Simulation summary

## copper containing dissolved calcium
DFT (r2SCAN) results
slope of the stacking-fault energy: -4.322 mJ/m² per at.%
stacking-fault energy of the pure metal: 51.074 mJ/m²
volume added per dissolved atom: 14.247 Å³